Calculated properties

Crystal	Space group	System	Method	Remark	Result
silicon-doped Ga2O3 in the α (R-3c) phase (Si on 6.25% of Ga sites, 2.6×10²¹ Si atoms per cm³)	-	periodically doped with neutral impurities, r2SCAN cell parameters from before doping, excluding SOC	HSE06 on r²SCAN geometries	this method missed its lab check	Fermi level position above the VBM 6.165 eV; electron conductivity effective mass 0.504 mₑ; unscreened free-carrier plasma energy 2.66 eV
amorphous SiO2 with 4.1 OH per nm²	-	etch step (*O)2SiCl2 + HCl(g) + H2O(g) → (*O)SiCl3 + *OH + H2O(g) (HCl breaking the Si-O back bond, with H2O as the proton's relay; once the site has reacted with 1 HCl), at the Si that starts bonded to O at 1.60, O at 1.61, Cl at 2.02 and Cl at 2.04 Å, whose 1.61 Å bond breaks, 1.45 nm² cell	rev-vdW-DF2//r²SCAN+rVV10	not checked against measurements; a proton is already shared or passed in the adsorbed state; one patch of a glass that a learned potential made; one site of one small amorphous model; the surface is metastable, as it has a lower form	E(slab with both reactants co-adsorbed) − E(slab) − ΣE(isolated molecules) -1.22 eV
missing O atom with H added, near the boundary of amorphous HfO2 on amorphous InGaZnO4	-	distance from interface 1 into the amorphous InGaZnO4: 6.3 Å	hybrid DFT (HSE06)	one site in one model; a nearby site is lower; a lower state of another sort isn't counted; a lower structure may be missing; the passivant doesn't stay bonded at the defect; includes a wider rearrangement of the stack; its depth differs with its charge; not checked against measurements	binding energy Eb referenced to an isolated H atom, positive for a bound state, with the defect charge unchanged at +2 2.38 eV; binding energy of H relative to a free H atom (positive if bound), Fermi level at the VBM of amorphous InGaZnO4 5.42 eV; binding energy of H relative to a free H atom (positive if bound), Fermi level at midgap of amorphous InGaZnO4 4.11 eV
HfC	Fm-3m	C-site Rh (Rh_C), Δμi ≤ 0 and vacancy E_f ≥ 0 as the only bounds on the rich limits, no limits from other compounds	optB86b-vdW on r²SCAN geometries	not checked against measurements	heat of solution of bulk rhodium at the Hf-rich limit 3.46 eV; heat of solution of bulk rhodium at the C-rich limit 4.88 eV
the gas-phase ligand exchange RuH(O)F3 + BH3 → RuH2(O)F2 + BH2F	-	-	transition-state theory with Eckart tunneling on PW6B95-D3(BJ)//ωB97X-D3(BJ)	not checked against measurements; a species has a lower, rearranged form; overstated, as the saddle lies below the reactants	common logarithm of the high-pressure limiting rate coefficient in cm³ molecule⁻¹ s⁻¹ at 100 °C -11.4; common logarithm of the high-pressure limiting rate coefficient in cm³ molecule⁻¹ s⁻¹ at 200 °C -11.6; common logarithm of the high-pressure limiting rate coefficient in cm³ molecule⁻¹ s⁻¹ at 300 °C -11.8; common logarithm of the high-pressure limiting rate coefficient in cm³ molecule⁻¹ s⁻¹ at 400 °C -11.8
InAl3P4	P-43m	P-site F (F_P), alloy with an ordered atomic arrangement	DFT (r2SCAN)	-	Bader charge on F for defect charge state q = +2 -0.97 e; Bader charge on F for defect charge state q = 0 -1.00 e
non-crystalline In–Ga–Zn oxide with [In]:[Ga]:[Zn] = 1:3:6	-	Zn atom (bonded to 5 O; 3.51 Å from the defect) at an O vacancy (charge +2; the missing O was bonded to 1 Ga and 2 Zn; nearest metals Zn at 2.3 Å, Zn at 2.4 Å, Ga at 2.5 Å, Zn at 2.9 Å and Ga at 3.0 Å)	DFT (r2SCAN)	not checked against measurements; a learned potential made the glass; without the cell's charged background, about 0.2 eV higher per unit of positive charge; with the core hole its sign may differ	Zn 1s XPS binding energy shift (initial-state approximation) referenced to the mean of all Zn sites in the defect-free film 0.66 eV; initial-state Zn 1s core-level binding energy shift relative to the same atom in the defect-free structure 0.14 eV
4H-SiC	-	H-Cl pair (H_i–Cl_C), hexagonal C site, spin moment 0 μB in charge state 0 and 1 μB in charge state -1	DD-r²SCAN	a lower electronic state was found; the carrier changes its orbital on the way; depends on the cell's size; from an extrapolated curve; such barriers missed their lab check, and real ones can be far lower	classical e⁻ capture barrier (CCD curve crossing, q_initial = 0) 0.02 eV
cubic Dy2O3	-	interstitial Ar (Ar_i), atoms exchanged with reservoirs of the pure elements	rev-vdW-DF2 with HSE06 band edges	a lower state may be missing; the guest's 4f shell is frozen; not checked against measurements	formation energy (EF = Eg/2) 3.85 eV; favored charge state for the Fermi level at the gap center 0.00 e
NiSi2	Fm-3m	La on Si's site, rich limits set by the pure elements or spontaneous vacancies, ignoring other compounds	DFT (r2SCAN)	not checked against measurements	heat of solution of bulk lanthanum at the Ni-rich limit 3.03 eV; heat of solution of bulk lanthanum at the Si-rich limit 3.20 eV
bare Mo(110)	-	C atom (bonded to H, 2 C and Ru, and to Mo of the surface; C-C 1.43 to 1.50 Å, C-Ru 2.25 Å, C-surface Mo 2.55 Å) of intact adsorbed (benzene)(1,3-cyclohexadiene)ruthenium, coverage 0.89 per nm²	RPBE ΔSCF on r²SCAN+rVV10 geometries	not checked against measurements; partly dissociated, with a bond stretched by over 18%	core-level C 1s binding-energy shift (relative to C bonded to H, 2 C and Ru in gaseous Ru(C6H6)(chd), a mean over 6 such atoms, after adding the adsorbate-free surface's work function) -1.37 eV
alpha-Al2O3	-	H-Ga pair (H_i–Ga_Al), spin-polarized, total moment 1 μB at charge state -2 and 0 μB at charge state -3, not the lowest-energy structure but a metastable one at charge state -3	DFT (r2SCAN)	the pair isn't bound at some charges; one charge would lose its carrier to a band; such energies were too low in their lab check	E_abs for electron photoemission to the conduction band from q = -3 (vertical) 1.30 eV; vertical optical emission energy, defect to valence band, charge -3 before capture 5.85 eV
Si(110) surface with each topmost Si atom bonded to one H atom	-	etch step Br2(g) → Br (on a further Si) + Br (on the site's own Si), with the surface's Si-Si parted, and Si-H formed (the first reaction of Br2 near the Si-H end group's bond of (*Si)(*SiH)2SiH), cell area 1.25 nm²	r²SCAN+rVV10	not checked against measurements	adsorption energy E_ads before reaction (negative = exothermic) -0.29 eV; E(product) − E(separated reactants) -0.56 eV
OH-terminated anatase TiO2(001) (4.7 terminal OH nm⁻²)	-	surface Ti atom (bonded to 6 O; 1.5 Å below the adsorbate-free surface's top heavy atom; one of 2 alike) beside intact adsorbed HfBr4, areal coverage of 0.78 per square nanometer	r²SCAN on r²SCAN+rVV10 geometries	the real surface's full reconstruction is left out	Q_Bader of Ti (ground state) 2.34 e
bare AlN(10-10)	-	band of the Al-O stretch of O bonded to Al and Mo (mixed with the Mo-O stretch of O bonded to Al and Mo; one mode per cell) at the reacting site after the step MoO2Cl2 → MoO2Cl* + Cl*, 0.9 nm² surface cell	rev-vdW-DF2	the product may have lower forms	mean length of the bonds involved in the stretch 1.772 angstrom
unsupported (010) nanosheet comprising 6 cationic layers of orthorhombic Pca21-Hf0.5Zr0.5O2	-	polar axis c, Hf and Zr in alternate planes, 2×1 cell, bare, doped with 1 La for Hf and 1 interstitial H per 53 Å² cell, dopants in the outermost cation layer	r²SCAN+rVV10	not checked against measurements	dissolution energy of hexagonal La2O3 together with H2O (displaced host cations form monoclinic HfO2) -2.313 eV per La; dopant-induced shift in the vacuum-level step ΔE_vac (dopant side minus far side) -1.76 eV
amorphous indium-gallium oxide (1:1 In:Ga)	-	In atom (bonded to 6 O; 3.71 Å from the defect) at interstitial H (charge -1; as H on metal; nearest metals Ga at 1.6 Å, In at 2.0 Å, Ga at 2.7 Å, In at 2.7 Å and Ga at 3.3 Å)	DFT (r2SCAN)	not checked against measurements; a learned potential made the glass; usually not the lowest form at this charge; without the cell's charged background, about 0.2 eV higher per unit of positive charge; with the core hole its sign may differ	In 1s XPS binding energy shift (initial-state approximation) referenced to the mean of all In sites in the defect-free film 0.12 eV; initial-state In 1s core-level binding energy shift relative to the same atom in the defect-free structure -0.09 eV
cubic Y2O3	Ia-3	Y-site Hf (Hf_Y), Y site, CN = 6 (O), d_avg = 2.28 Å, M = 1 μB (q = 0), 0 μB (q = -1), metastable at q = 0	hybrid DFT (HSE06)	a lower electronic state was found; such barriers missed their lab check, and real ones can be far lower	classical e⁻ capture barrier (CCD curve crossing, q_initial = 0) 0.15 eV; activation barrier for capture of an electron at charge 0, Marcus model 0.14 eV
HfO2:(Sc,Mo) in the polar Pca2₁ phase, on 12.5% and 6.25% of cation sites respectively	-	fully relaxed, single Hf26Sc4Mo2O64 SQS	r²SCAN+rVV10	-	average dynamical charge of Sc, Born (transverse) 4.06 e; average dynamical charge of Hf, Born (transverse) 5.25 e; average dynamical charge of Mo, Born (transverse) 6.21 e; average dynamical charge of O, Born (transverse) -2.58 e
gaseous SnO(OH)	-	name: hydroxooxotin	binary-encounter-Bethe (BEB) theory on G0W0 levels//ωB97X-D3(BJ)	not checked against measurements	total electron-impact ionization cross section at 100 eV 7.32 Å²; total electron-impact ionization cross section at 200 eV 5.95 Å²; total electron-impact ionization cross section at 500 eV 3.56 Å²; total electron-impact ionization cross section at 1000 eV 2.18 Å²
Ge(100)(2×1) with two H atoms per dimer (one on each Ge)	-	etch step (*Ge)2(*GeH)Ge• + Br2(g) → (*Ge)2(*GeH)GeBr + Br(g) (the dangling bond taking Br from Br2), cell area 1.28 nm²	r²SCAN+rVV10	its k-points omit Γ, so the gap may be too wide	vacuum-referenced highest occupied eigenvalue of the slab prior to the step -4.93 eV; vacuum-aligned LUMO level of the starting slab -4.18 eV
bare Ta(110)	-	surface Ta atom (bonded to 10 Ta, and to 2 Cl of the adsorbate; 0.1 Å above the adsorbate-free surface's top heavy atom; one of 2 alike) beside reacted MoCl5 (split into Mo (on Ta) and 5 × Cl (on Ta)), coverage 0.81 per nm²	RPBE ΔSCF on r²SCAN+rVV10 geometries	its lab check passed, but had no case like this; other products may be lower	Ta 4f7/2 core-level binding energy relative to EF (calibrated against one experimental peak) 22.21 eV; Ta 4f7/2 core-level shift with respect to the substrate line 0.64 eV
MoO2Cl2* → MoOCl2* + O* step on Si-terminated t-MoSi2(112) at a CH3 precoverage of 6.5 nm⁻²	-	supercell area of 1.24 nm²	r²SCAN+rVV10//rev-vdW-DF2	the same calculation in rev-vdW-DF2 missed its lab check on clean surfaces' barriers; the surface itself rearranges; the layer rearranges into a higher form than its reference, and a lower one may exist; it may split as it lands; the layer has a lower arrangement that the search missed; may include a further rebuilding of the surface	intrinsic activation energy of the surface step, from the adsorbed reactant 0.59 eV
GaP	-	P-site Sn (Sn_P), charge +1, spin 1, about C3v symmetry, nucleus: Ga with 3 P at 2.32 to 2.34 Å and 1 Sn at 2.64 Å, 2.64 Å from the atom with the most spin, mean of 3 alike	hybrid DFT (HSE06)	the ground state is unsure; the isotropic part lacks core polarization	smallest-magnitude principal value of the ⁶⁹Ga hyperfine tensor -25.2 MHz; middle principal value of A(⁶⁹Ga) by magnitude -25.4 MHz; ⁶⁹Ga A-tensor eigenvalue of largest magnitude 45.7 MHz
ZrC	Fm-3m	under [111] uniaxial tensile stress	DFT (r2SCAN)	past the first instability in r2SCAN	ε_trans (⊥ load, ⊥ [1-10]) at ε_axial = +32.5% -4.0 %; ε_trans (⊥ load, ⊥ [1-10]) at ε_axial = +35% -4.4 %; ε_trans (⊥ load, ⊥ [1-10]) at ε_axial = +37.5% -4.7 %; ε_trans (⊥ load, ⊥ [1-10]) at ε_axial = +40% -5.4 %
MgZn3Se4	P-43m	Mg-site Ru (Ru_Mg), alloy with an ordered atomic arrangement	DFT (r2SCAN)	the spin is unsure	no. of unpaired electrons for defect charge +2 0.0; no. of unpaired electrons for defect charge +1 1; no. of unpaired electrons for defect charge -1 3; m_loc(Ru), q = +1, PAW-sphere projection 0.69 μ_B; m_loc(Ru), q = -1, PAW-sphere projection 2.28 μ_B
amorphous gallium zinc oxide (5:1 Ga:Zn) with one O replaced by N	-	in place of an O atom that had three Ga nearest neighbors at 1.84, 1.86 and 2.01 Å	DFT (r2SCAN)	a learned potential made the glass; not checked against measurements, and a related check on crystals missed; a single hole may be bound too weakly; one site in one model; may include the glass's own relaxation	acceptor level (0/-) below Ec 0.84 eV; acceptor level (0/-) above Ev 1.56 eV
the reaction CH2* → CH* + H* on Al/Cu-terminated η2-CuAl(001) (axes b < c < a)	-	-	optB88-vdW//rev-vdW-DF2	not checked against measurements	reaction energy with each species adsorbed separately 0.49 eV
bare cubic zinc-blende ZnS(110)	-	etch step COF2(g) → COF (on 1 S) + F (on 1 Zn) (COF2 breaking its C-F bond), 1.22 nm² supercell	ωB97M-V//r²SCAN+rVV10	not checked against measurements	E_ads before reaction (negative = bound) -0.57 eV; E(product) − E(separated reactants) 0.05 eV
Y3Al5O12 garnet	-	Al-site Ir (Ir_Al), at the 16a Wyckoff position with 6 O nearest neighbours, average distance 1.92 Å	hybrid DFT (HSE06)	spin-orbit coupling matters here, and is left out; less sure for a partly filled d or f shell; the carriers may be the host's own; a charge may not be stable; the host's gap may be too narrow	triple donor level (3+/2+) above Ev 0.35 eV; triple donor level (3+/2+) below Ec 5.93 eV; transition level (2-/4-) above Ev 5.86 eV; transition level (2-/4-) below Ec 0.42 eV
tausonite (SrTiO3)	-	Ti-site Gd (Gd_Ti)	DD-RSH-CAM	-	shortest Gd–O bond length, q = +1 2.16 angstrom; Gd dopant offset from the lattice site at q = +1 0.16 angstrom; shortest Gd–O bond length, q = -1 2.18 angstrom; Gd dopant offset from the lattice site at q = -1 0.00 angstrom
an extra S atom in amorphous Ta36Si14N50	-	mean over cells	DFT (r2SCAN)	not checked against measurements; a cell of the glass isn't fully settled; the settled glass's own saddles weren't calculated, which makes the barrier unsure; a most stable site has a host atom moved to another place, and a lower one may have been missed; leaves out a cell with no converged saddle; a learned potential made the glass	ZPVE correction to the diffusion activation energy -0.02 eV